Calculated properties

At the r²SCAN level, SnSi2 (space group P6/mmm) shows a V/N of 20.3 Å3/atom. According to GGA-PBE, Na2WO4 (space group Cmcm) has a softest optical mode frequency at q = 0 (negative if unstable) of 33.99 cm-1. At the GGA-PBEsol level, ordered Sc0.4Ga0.2Al0.4N (space group R3m) shows a directionally averaged hole effective mass (harmonic mean) of 0.718 m₀. At the GGA-PBE level, Co8Zn5B4 (space group Cmmm) shows a ΔH_f of -0.18 eV atom⁻¹. At the PET-OMat-S (machine-learned potential) level, ordered ZrSSe0.5Te0.5 (space group P3m1) (remark: doubtful: it includes the strain energy of another functional's geometry) shows a ΔH_f of -1.32 eV atom⁻¹. According to SevenNet-0 (machine-learned potential), InAsOF5 (space group C2/m) has a V/N of 14.7 Å3/atom. According to GGA-PBEsol, Mo2 W1 (space group C2/m) (+2% (001) biaxial strain) has an electronic density of states near the Fermi level (within about 0.2 eV) of 0.558 states/eV per atom, a strain energy E_s of 17.77 meV/atom and a mean biaxial stress (tension positive) of 9.080 GPa. According to MACE-MPA-0 (machine-learned potential), Ga1 In5 N6 (space group Pmm2) (+3% (001) biaxial strain) has a V/N of 15.6 Å3/atom.